First-principles data

- am-In$_{2}$O$_{3}$, In atom (bonded to 5 O; to 6 O without the defect; 2.37 Å from the defect) at an O vacancy (charge +2; the missing O was bonded to 4 In; nearest metals In at 2.4 Å, In at 2.4 Å, In at 2.4 Å, In at 2.5 Å and In at 3.1 Å): r²SCAN (remark: not checked against measurements; a learned potential made the glass; without the cell's charged background, about 0.2 eV higher per unit of positive charge; with the core hole its sign may differ) In 1s binding energy shift in the initial-state approximation, relative to the In mean in the pristine film 0.65 eV, ΔE$_{B}$(In 1s, initial state) with respect to the same site in the defect-free cell 0.28 eV
- non-crystalline In-Zn oxide of metal composition In:Zn = 5:1, In atom (bonded to 5 O; 3.72 Å from the defect) at interstitial H (charge -1; as H on metal; nearest metals In at 1.9 Å, In at 1.9 Å, In at 2.3 Å, In at 3.0 Å and Zn at 3.6 Å): r²SCAN (remark: not checked against measurements; a learned potential made the glass; usually not the lowest form at this charge; without the cell's charged background, about 0.2 eV higher per unit of positive charge; with the core hole its sign may differ) In 1s binding energy shift in the initial-state approximation, relative to the In mean in the pristine film -0.41 eV, ΔE$_{B}$(In 1s, initial state) with respect to the same site in the defect-free cell 0.03 eV
- amorphous oxide with a metal composition of In:Ga:Zn = 1:2:1, In atom (neighbours O at 2.16, 2.16, 2.19, 2.24, 2.32 and 2.50 Å; nearest metal Zn at 2.99 Å), defect-free, melt-quenched sample 7: r²SCAN (remark: not checked against measurements; a learned potential made the glass) In 1s binding energy shift in the initial-state approximation, relative to the In mean in the pristine film 0.69 eV
- non-crystalline In-Zn oxide of metal composition In:Zn = 2:1, In atom (neighbours O at 2.05, 2.18, 2.19, 2.24 and 2.56 Å; H at 1.79 Å; nearest metal Zn at 3.02 Å; 1.79 Å from the defect) at an O vacancy holding two H (charge 0; as two H on metals; the missing O was bonded to 4 In; nearest metals In at 1.9 Å, In at 2.1 Å, In at 2.4 Å, In at 2.6 Å and In at 3.4 Å): r²SCAN (remark: not checked against measurements; a learned potential made the glass; with the core hole its sign may differ) In 1s binding energy shift in the initial-state approximation, relative to the In mean in the pristine film 0.11 eV, ΔE$_{B}$(In 1s, initial state) with respect to the same site in the defect-free cell 0.06 eV
- low-density a-InGaZnO$_{4}$ model with ρ = 4.75 g·cm⁻³, In atom (bonded to 5 O; 2.05 Å from the defect) at an O vacancy (charge 0; the missing O was bonded to 2 In and 1 Ga; nearest metals Ga at 1.4 Å, In at 2.0 Å, In at 2.0 Å, Ga at 3.1 Å and Zn at 3.1 Å): r²SCAN (remark: not checked against measurements; a learned potential made the glass; with the core hole its sign may differ) In 1s binding energy shift in the initial-state approximation, relative to the In mean in the pristine film 0.13 eV, ΔE$_{B}$(In 1s, initial state) with respect to the same site in the defect-free cell 0.34 eV
- non-crystalline In-Ga oxide of metal composition In:Ga = 1:5, In atom (bonded to 6 O; 4.00 Å from the defect) at an O vacancy holding one H (charge +1; as H on metal; the missing O was bonded to 1 In and 2 Ga; nearest metals Ga at 2.0 Å, In at 2.1 Å, Ga at 3.0 Å, Ga at 3.1 Å and Ga at 3.6 Å): r²SCAN (remark: not checked against measurements; a learned potential made the glass; without the cell's charged background, about 0.2 eV higher per unit of positive charge; with the core hole its sign may differ) In 1s binding energy shift in the initial-state approximation, relative to the In mean in the pristine film 0.18 eV, ΔE$_{B}$(In 1s, initial state) with respect to the same site in the defect-free cell -0.08 eV
- amorphous oxide with a metal composition of In:Ga:Zn = 2:1:3, In atom (bonded to 6 O; 3.45 Å from the defect) at interstitial H (charge -1; as H on metal; nearest metals Zn at 1.7 Å, Zn at 1.7 Å, Zn at 2.6 Å, Zn at 2.7 Å and Zn at 3.0 Å): r²SCAN (remark: not checked against measurements; a learned potential made the glass; usually not the lowest form at this charge; includes a lasting rearrangement of the glass; without the cell's charged background, about 0.2 eV higher per unit of positive charge; with the core hole its sign may differ) In 1s binding energy shift in the initial-state approximation, relative to the In mean in the pristine film -0.22 eV, ΔE$_{B}$(In 1s, initial state) with respect to the same site in the defect-free cell 0.20 eV
- non-crystalline In-Ga oxide of metal composition In:Ga = 2:1, In atom (bonded to 5 O; to 6 O without the defect; 2.62 Å from the defect) at an O vacancy holding one H (charge +1; as H on metal; the missing O was bonded to 1 In and 2 Ga; nearest metals Ga at 1.8 Å, Ga at 2.0 Å, In at 2.6 Å, In at 3.3 Å and In at 3.3 Å): r²SCAN (remark: not checked against measurements; a learned potential made the glass; without the cell's charged background, about 0.2 eV higher per unit of positive charge; with the core hole its sign may differ) In 1s binding energy shift in the initial-state approximation, relative to the In mean in the pristine film 0.37 eV, ΔE$_{B}$(In 1s, initial state) with respect to the same site in the defect-free cell 0.01 eV
- amorphous oxide with a metal composition of In:Ga:Zn = 3:1:2, In atom (bonded to 6 O; 3.78 Å from the defect) at an O vacancy holding one H (charge +1; as H on metal; the missing O was bonded to 1 In and 2 Zn; nearest metals Zn at 1.9 Å, Zn at 2.0 Å, In at 2.1 Å, In at 3.3 Å and Ga at 3.4 Å): r²SCAN (remark: not checked against measurements; a learned potential made the glass; without the cell's charged background, about 0.2 eV higher per unit of positive charge; with the core hole its sign may differ) In 1s binding energy shift in the initial-state approximation, relative to the In mean in the pristine film 0.10 eV, ΔE$_{B}$(In 1s, initial state) with respect to the same site in the defect-free cell 0.03 eV
- amorphous oxide with a metal composition of In:Ga:Zn = 5:1:3, In atom (bonded to 6 O; 3.01 Å from the defect) at an O vacancy with one H 2.5 Å away (charge -1; as H on metal; the missing O was bonded to 3 In and 1 Zn; the metals nearest to the vacant site are In at 1.6 Å, In at 1.8 Å, Zn at 2.7 Å, In at 2.7 Å and In at 3.3 Å): r²SCAN (remark: not checked against measurements; a learned potential made the glass; metals trap two of the electrons, and in HSE06 such forms are almost never as stable as charge +1; without the cell's charged background, about 0.2 eV higher per unit of positive charge; with the core hole its sign may differ) In 1s binding energy shift in the initial-state approximation, relative to the In mean in the pristine film -0.20 eV, ΔE$_{B}$(In 1s, initial state) with respect to the same site in the defect-free cell 0.03 eV
- amorphous oxide with a metal composition of In:Ga:Zn = 5:1:6, In atom (bonded to 5 O; to 6 O without the defect; 2.56 Å from the defect) at an O vacancy (charge +2; the missing O was bonded to 1 In, 1 Ga and 2 Zn; nearest metals Zn at 1.9 Å, Zn at 2.2 Å, Ga at 2.4 Å, In at 2.6 Å and Zn at 3.1 Å): r²SCAN (remark: not checked against measurements; a learned potential made the glass; without the cell's charged background, about 0.2 eV higher per unit of positive charge; with the core hole its sign may differ) In 1s binding energy shift in the initial-state approximation, relative to the In mean in the pristine film 0.01 eV, ΔE$_{B}$(In 1s, initial state) with respect to the same site in the defect-free cell 0.09 eV
- non-crystalline In-Ga oxide of metal composition In:Ga = 3:1, In atom (bonded to 5 O; to 6 O without the defect; 2.63 Å from the defect) at an O vacancy holding one H (charge +1; as H on metal; the missing O was bonded to 3 In and 1 Ga; nearest metals In at 2.1 Å, In at 2.1 Å, Ga at 2.4 Å, In at 2.6 Å and In at 3.6 Å): r²SCAN (remark: not checked against measurements; a learned potential made the glass; without the cell's charged background, about 0.2 eV higher per unit of positive charge; with the core hole its sign may differ) In 1s binding energy shift in the initial-state approximation, relative to the In mean in the pristine film 0.31 eV, ΔE$_{B}$(In 1s, initial state) with respect to the same site in the defect-free cell -0.08 eV